{"formula": "zinc- and titanium-codoped wurtzite GaN, with 16.7% and 16.7% of cation sites occupied, respectively", "case": "(0001) thin film under -2% biaxial strain, one quasirandom Ga32Zn8Ti8N48 supercell, monodomain state", "xc": "LDA", "remark": "the same calculation in r2SCAN+rVV10 missed its lab check", "d33,f along the film normal [pm/V]": 1.75}
{"formula": "cubic BAs", "sg": "F-43m", "case": "Sb on B's site, charge +2, no free-carrier scattering, 1e20 defects/cm³", "xc": "r2SCAN + T-matrix and Boltzmann transport", "remark": "this method missed its lab check on dopants that give free carriers", "suppression of the phonon thermal conductivity at 300 K [%]": 90, "Δ(1/κ) at 300 K [m K/kW]": 6.3}
{"formula": "(0001) face of beta-Si3N4 bearing 6.0 NH2 and 6.0 NH species per square nanometre", "case": "adsorbed product of the step N-H* + N-HfCl3* → (N)2HfCl2* + HCl (earlier: HfCl4 binds at N-H and loses Cl as HCl), coverage 0.67 × 10¹⁴ cm⁻²", "xc": "r2SCAN on r2SCAN+rVV10 geometries", "remark": "the product may have lower forms", "adsorbate-induced vacuum level shift relative to the adsorbate-free surface [eV]": 1.18}
{"formula": "gaseous WO2HCl", "xc": "PBE0-D3(BJ)", "interatomic distance between the central tungsten atom and the oxygen atom of the ligand [Å]": 1.686, "interatomic distance between the central tungsten atom and the hydrogen atom of the ligand [Å]": 1.709, "interatomic distance between the central tungsten atom and the chlorine atom of the ligand [Å]": 2.250, "IAO net atomic charge on the central tungsten atom [e]": 1.61, "net atomic charge of the central tungsten atom by Bader partitioning [e]": 2.58}